Within rev-vdW-DF2, an ordered monolayer of the thiol C7H8S (R-SH → RS* + ½ H2, R = benzyl) on clean RuAl(110) surface (packing density 3.99 molecules/nm², 2 per supercell) (remark: r2SCAN+rVV10's magnetism here may be an artefact) is found to have an average number of bonds to the surface of 2 per molecule and an average length of the bonds between the molecule's sulfur and surface ruthenium of 2.33 angstrom. Within rev-vdW-DF2, an ordered monolayer of the alkyne C8H6 (R-C≡CH → RCC* + ½ H2, R = phenyl) on bare Ir(111) substrate (packing density 5.24 molecules/nm², 2 per supercell) is found to have an average number of bonds to the surface of 4 per molecule and an average length of the bonds between the molecule's carbon and surface iridium of 2.07 angstrom. An ordered monolayer of the phosphonic acid C7H9O3P (R-PO(OH)2 → RPO3H* + ½ H2, R = benzyl) on bare Ta(110) substrate (packing density 3.72 molecules/nm², 2 per supercell) was studied in rev-vdW-DF2, where its average number of bonds to the surface equals 3 per molecule and its average length of the bonds between the molecule's oxygen and surface tantalum equals 2.25 angstrom. Within rev-vdW-DF2, an ordered monolayer of the thiol C6H6S (R-SH → RS* + H*, R = phenyl, H* on a surface anion) on bare β-Ga2O3(010) (1.46 molecules per nm², 1 per cell) is found to have an average number of bonds to the surface of 2 per molecule and an average length of the bonds between the molecule's sulfur and surface gallium of 2.40 angstrom.